Calculations on a neutral vacancy on the N sublattice (site 2 of 4) in Nb2TaN3 [P-3m1, trigonal] (48-site supercell, all Δμ = 0 relative to the elemental phases) with r2SCAN+SOC (remark: doubtful: it includes the strain energy of another functional's geometry) yield a formation energy E_f of 3.19 eV.